DFT results

With vdW-DF2, we obtain for a neutral Vac_B center in Ga4BAs4Sb in No. 160 (40-atom supercell, referenced to the pure elements) an energy of formation of -0.92 eV.